DFT results

We ran r²SCAN on Sc2Pd2Al (C2/c) and found that its principal component of the electric field gradient at the scandium site is 1.65 ×10²¹ V/m², its η of the EFG at Sc is 0.60, its magnitude of the Sc quadrupole coupling constant is 8.78 MHz, its highest ν_NQR(Sc) is 1.81 MHz, its principal component of the electric field gradient at the palladium site is 13.1 ×10²¹ V/m² and its η of the EFG at Pd is 0.44.
We ran r2SCAN+rVV10 on K2PbCl8 (C2/m) and found that its principal component of the electric field gradient at the potassium site is 0.94 ×10²¹ V/m², its η of the EFG at K is 0.73, its magnitude of the K quadrupole coupling constant is 1.37 MHz, its highest ν_NQR(K) is 0.743 MHz, its principal component of the electric field gradient at the lead site is 3.46 ×10²¹ V/m² and its η of the EFG at Pb is 0.95.
When RbKH2Cl4 (I422) is calculated with r²SCAN, the principal component of the electric field gradient at the rubidium site is 0.65 ×10²¹ V/m², the η of the EFG at Rb is 0.00, the magnitude of the Rb quadrupole coupling constant is 2.11 MHz, the highest ν_NQR(Rb) is 1.05 MHz, the principal component of the electric field gradient at the potassium site is 0.27 ×10²¹ V/m² and the η of the EFG at K is 0.00.
When SrZn4Si3 (P4/mmm) is calculated with r²SCAN, the principal component of the electric field gradient at the strontium site is 1.95 ×10²¹ V/m², the η of the EFG at Sr is 0.00, the magnitude of the Sr quadrupole coupling constant is 14.4 MHz, the highest ν_NQR(Sr) is 2.40 MHz, the principal component of the electric field gradient at the zinc site is -1.61 ×10²¹ V/m² and the η of the EFG at Zn is 0.70.
When Pd2Ag2Bi (C2/m) is calculated with r²SCAN, the principal component of the electric field gradient at the bismuth site is 25.9 ×10²¹ V/m², the η of the EFG at Bi is 0.35, the magnitude of the Bi quadrupole coupling constant is 265 MHz and the highest ν_NQR(Bi) is 43.7 MHz.
We ran r²SCAN on VW2Mo2 (C2/m) and found that its principal component of the electric field gradient at the vanadium site is -1.07 ×10²¹ V/m², its η of the EFG at V is 0.03, its magnitude of the V quadrupole coupling constant is 1.34 MHz, its highest ν_NQR(V) is 0.288 MHz, its principal component of the electric field gradient at the tungsten site is -2.83 ×10²¹ V/m² and its η of the EFG at W is 0.83.
We ran r²SCAN on Y3Zr2NbN6 (C2/m) and found that its principal component of the electric field gradient at the zirconium site is 0.45 ×10²¹ V/m², its η of the EFG at Zr is 0.34, its magnitude of the Zr quadrupole coupling constant is 1.93 MHz, its highest ν_NQR(Zr) is 0.565 MHz, its principal component of the electric field gradient at the niobium site is -1.45 ×10²¹ V/m² and its η of the EFG at Nb is 0.29.
We ran r²SCAN on Ba5Rh2Au (I4/mcm) and found that its principal component of the electric field gradient at the rhodium site is -6.18 ×10²¹ V/m² and its η of the EFG at Rh is 0.31.
When PbAuAsO4 (P2/c) is calculated with r²SCAN, the principal component of the electric field gradient at the lead site is -22.1 ×10²¹ V/m², the η of the EFG at Pb is 0.42, the principal component of the electric field gradient at the arsenic site is 3.24 ×10²¹ V/m², the η of the EFG at As is 0.98, the magnitude of the As quadrupole coupling constant is 24.4 MHz and the highest ν_NQR(As) is 14.0 MHz.
When VCr2Co5 (I4/mmm) is calculated with r²SCAN, the principal component of the electric field gradient at the vanadium site is -0.01 ×10²¹ V/m², the principal component of the electric field gradient at the chromium site is -2.65 ×10²¹ V/m², the η of the EFG at Cr is 0.00, the magnitude of the Cr quadrupole coupling constant is 9.63 MHz and the highest ν_NQR(Cr) is 4.81 MHz.
When RbAgAl2I8 (P-3) is calculated with r2SCAN+rVV10, the principal component of the electric field gradient at the rubidium site is 0.06 ×10²¹ V/m², the η of the EFG at Rb is 0.00, the magnitude of the Rb quadrupole coupling constant is 0.193 MHz, the highest ν_NQR(Rb) is 0.097 MHz, the principal component of the electric field gradient at the silver site is -0.66 ×10²¹ V/m² and the η of the EFG at Ag is 0.00.
We ran r²SCAN on SrNbH5 (Pnnm) and found that its principal component of the electric field gradient at the strontium site is -3.44 ×10²¹ V/m², its η of the EFG at Sr is 0.66, its magnitude of the Sr quadrupole coupling constant is 25.4 MHz, its highest ν_NQR(Sr) is 4.07 MHz, its principal component of the electric field gradient at the niobium site is -4.71 ×10²¹ V/m² and its η of the EFG at Nb is 0.20.
We ran r²SCAN on Tm5(BO3)2F9 (C2/c) and found that its principal component of the electric field gradient at the boron site is 2.92 ×10²¹ V/m², its η of the EFG at B is 0.04, its magnitude of the B quadrupole coupling constant is 2.87 MHz and its highest ν_NQR(B) is 1.43 MHz.
We ran r²SCAN on ThSi2-type BaGe2 and found that its principal component of the electric field gradient at the barium site is -1.19 ×10²¹ V/m², its η of the EFG at Ba is 0.00, its magnitude of the Ba quadrupole coupling constant is 6.77 MHz, its highest ν_NQR(Ba) is 3.39 MHz, its principal component of the electric field gradient at the germanium site is 12.3 ×10²¹ V/m² and its η of the EFG at Ge is 0.86.
We ran r²SCAN on YCo2Ga3 (Cmcm) and found that its principal component of the electric field gradient at the yttrium site is -5.63 ×10²¹ V/m², its η of the EFG at Y is 0.11, its principal component of the electric field gradient at the cobalt site is 2.73 ×10²¹ V/m², its η of the EFG at Co is 0.50, its magnitude of the Co quadrupole coupling constant is 27.8 MHz and its highest ν_NQR(Co) is 5.80 MHz.
We ran r²SCAN on Pd5Pt5Cu2 (C2/m) and found that its principal component of the electric field gradient at the copper site is -0.62 ×10²¹ V/m², its η of the EFG at Cu is 0.97, its magnitude of the Cu quadrupole coupling constant is 3.29 MHz and its highest ν_NQR(Cu) is 1.89 MHz.